We ran r2SCAN on As substituting for Si at the Σ5 (210)[001] symmetric tilt grain boundary in diamond-cubic Si (substituting for Si 1.9 Å from the boundary plane, charge 0, one solute atom per 0.99 nm²) (remark: not checked against measurements; a carrier is delocalized, so it depends on the cell's size) and found that its E_seg vs. substitutional solute in bulk Si (E_seg < 0: segregation favored) is 0.00 eV.